First-principles data

| Compound | Symmetry | System | Method | Remark | Result |
|---|---|---|---|---|---|
| interstitial F in amorphous In-Zn oxide (In:Zn = 2:1) | - | mean over sites | HSE06 (relaxed in HSE06) + transition-state theory with r2SCAN prefactors | a learned potential made the glass; not checked against measurements; a lower hop is often missed; one hop doesn't show how mobile it is | lg of the lowest-barrier F migration-hop rate in s⁻¹, charge -1, at 100 °C -0.3; lg of the lowest-barrier F migration-hop rate in s⁻¹, charge -1, at 250 °C 3.5; lg of the lowest-barrier F migration-hop rate in s⁻¹, charge -1, at 400 °C 5.6 |
| gaseous Pt(CO)3(SMe2)⁺ | - | doublet, cation of: tricarbonyl(dimethyl sulfide)platinum | ωB97X-D3(BJ) | - | maximum Hirshfeld spin population on a single CO ligand 0.14; Hirshfeld spin population on the dimethyl sulfide ligand 0.15 |
| HCl-modified a-InGaZnO4 (6.0 HCl per nm² added to the bare surface) | - | recoil ejection of GaCl from the surface, kick along the outward normal to the group GaCl as a whole with ligands that it shared with its neighbours, which has 4 Ga-O and 1 Cl-Zn bonds to the surface and whose Ga lies 3.52 Å below the highest atom, 1.16 nm² cell at 0 K, one trajectory after a recoil of 14.28 eV | r2SCAN molecular dynamics | may be off, as the trajectory didn't conserve energy well; a learned potential made the glass | potential energy change at 106.3 fs 7.56 eV; potential energy change at 133.3 fs 8.51 eV; potential energy change at 167.8 fs 9.31 eV; potential energy change at 202.3 fs 7.74 eV; potential energy change at 248.8 fs 8.37 eV |
| CN* dissociation to C* and N* on the Ir(111) surface in the presence of preadsorbed nitrogen (5.8 atoms/nm²) | - | 1.03 nm² cell | optB88-vdW//rev-vdW-DF2 | the same calculation in rev-vdW-DF2 missed its lab check on clean surfaces' barriers; the barrier may be too high, as the path starts above the reactants' lowest state | forward activation barrier from the adsorbed reactant 2.88 eV; reverse activation energy relative to the separately adsorbed products 1.52 eV; ΔETS relative to the clean surface (gas-phase reference for both) 1.48 eV |
| cubic Ga3AlP4 | P-43m | Al-site Ba, an ordered alloy | HSE | not checked against measurements | (+/0) defect level above the top of the valence band 0.39 eV; (+/0) defect level below the bottom of the conduction band 1.90 eV; (0/-) defect level above the top of the valence band 0.88 eV; (0/-) defect level below the bottom of the conduction band 1.41 eV |
| monoclinic ZrO2 | P21/c | C on O's site next to Ta on Zr's site, charge 0, spin 1/2, on the O site with 4 Zr at a mean 2.21 Å, about C1 symmetry, nucleus: Ta with 6 O at 1.95 to 2.28 Å and 1 C at 2.04 Å, part of the defect, 2.04 Å from the atom with the most spin | PBEsol on HSE06 geometries | transition-metal guests' couplings missed their lab check; this charge is never the stable one; the PAW potential made test molecules' isotropic parts too large; the isotropic part lacks core polarization | A_iso(¹⁸¹Ta) -56.8 MHz |
| amorphous In-Ga-Zn oxide (In:Ga:Zn = 3:2:1) | - | O atom (bonded to 2 In, 1 Ga and 1 Zn; 3.69 Å from the defect) at interstitial H (charge +1; as a hydroxyl; nearest metals Zn at 2.3 Å, Ga at 2.4 Å, In at 2.6 Å, Ga at 3.0 Å and In at 3.0 Å) | r²SCAN | not checked against measurements; a learned potential made the glass; without the cell's charged background, about 0.2 eV higher per unit of positive charge; with the core hole its sign may differ | ΔEB(O 1s, initial state) with respect to the pristine-film O average 0.00 eV; initial-state ΔBE(O 1s) vs. the same atom without the defect -0.09 eV |
| pseudomorphic Si0.5Ge0.5 layer on the Si(001) substrate | - | Si atom (bonded to 2 Ge at 2.40 to 2.41 Å and 1 Si at 2.49 Å; 2.0 Å from the defect's centre; 4.9 Å into the Si0.5Ge0.5 from the interface) at a Si vacancy (charge -1; spin moment 1 μB; 3.5 Å into the Si0.5Ge0.5 from the interface) in a stack | HSE | one small model of the interface | IAO atomic charge of silicon in the electronic ground state 0.08 e |